Q: What does r2SCAN+rVV10 give for a vertical PtSe2/PtS2 heterostructure of monolayers?
A: The E_b is 14.8 meV/Å^2, the interlayer spacing is 3.37 angstrom and the interface dipole potential step is -0.0583 eV.

Q: What does r2SCAN+rVV10 give for BiTeCl on MoSi2N4?
A: The E_b is 13.6 meV/Å^2, the interlayer spacing is 3.23 angstrom and the interface dipole potential step is 0.0304 eV.

Q: What does r2SCAN+rVV10 give for a vertical ScOBr/WSeS heterostructure of monolayers?
A: The E_b is 12.4 meV/Å^2, the interlayer spacing is 3.44 angstrom and the interface dipole potential step is -0.0676 eV.

Task: estimate the r2SCAN+rVV10 result for a vertical HfS2/PdSe2 heterostructure of monolayers.
Answer: E_b 14.1 meV/Å^2, interlayer spacing 3.24 angstrom and interface dipole potential step 0.0883 eV